DFT results

| Formula | System | Functional | Remark | Surface energy γ [J/m^2] |
|---|---|---|---|---|
| hexagonal yttrium disilicide | (11-20) slab, slab thickness = 8.1 Å | DFT (PBE) | doubtful: it includes the strain energy of another functional's geometry | 0.57 |